At the PBE level, Ga3AlO6 in R3 (-1.5% biaxial strain in the (0001) plane) shows a hole effective mass m_h* harmonically averaged over directions of 1.404 m_0, an elastic strain energy of 6.772 meV atom⁻¹ and an average in-plane stress (tensile positive) of -7.217 GPa.

According to GFN1-xTB (tight binding), WMoS3Se in P3m1 has a hole effective mass m_h* harmonically averaged over directions of 0.786 m_0.

At the PBE level, LiBiO₂ in #99 shows a hole effective mass m_h* harmonically averaged over directions of 0.709 m_0.

According to PBE, ilmenite-type zinc metasilicate in #148 has a hole effective mass m_h* harmonically averaged over directions of 2.241 m_0.

According to GLLB-SC, Se₅S in #1 (-2% [001] uniaxial strain) (remark: doubtful) has a hole effective mass m_h* harmonically averaged over directions of 0.426 m_0.

According to SCAN, SnSi₄C₅ in #160 has a hole effective mass m_h* harmonically averaged over directions of 0.573 m_0.

According to PBE, NaAg₄I₅ in #12 has a hole effective mass m_h* harmonically averaged over directions of 0.538 m_0.

According to PBE, Sr3Ti2SnO9 in P4/mmm (-2.4% uniaxial strain along [001], other dimensions held) (remark: doubtful) has a hole effective mass m_h* harmonically averaged over directions of 1.138 m_0.

According to LAK, ScInN₂ in #123 (-1% [110] uniaxial strain) (remark: doubtful) has a hole effective mass m_h* harmonically averaged over directions of 0.550 m_0.

According to PBE, monoclinic hafnium dioxide has a hole effective mass m_h* harmonically averaged over directions of 2.398 m_0.

According to PBE, Si₂GeO₆ in #21 (remark: doubtful) has a hole effective mass m_h* harmonically averaged over directions of 2.844 m_0.

According to LDA, antifluorite disodium selenide in #225 (+1% (110) biaxial strain) (remark: doubtful) has a hole effective mass m_h* harmonically averaged over directions of 0.721 m_0.

According to PBE, ScAlB₂N₄ in #6 (remark: doubtful) has a hole effective mass m_h* harmonically averaged over directions of 1.311 m_0.

According to PBEsol, KLaHfPbO6 in F-43m (remark: doubtful) has a hole effective mass m_h* harmonically averaged over directions of 1.363 m_0.

According to PBE, 4H-carborundum (+1.5% (0001) biaxial strain) has a hole effective mass m_h* harmonically averaged over directions of 0.534 m_0, an elastic strain energy of 8.193 meV atom⁻¹ and an average in-plane stress (tensile positive) of 8.172 GPa. Measurements on unstrained SiC (4H, P63mc) find a hole mass of 1 m_e (300 K).

At the PBE level, GaAl₅P₃As₃ in #8 (at the lattice parameters of InAl₅P₃As₃) shows a hole effective mass m_h* harmonically averaged over directions of 0.235 m_0.